Calculated properties

Compound & Symmetry & System & Method & Work function [eV] \\
\hline
MgTiAuAg & F-43m & (110) surface, 11.4 Å film & LDA & 4.32 \\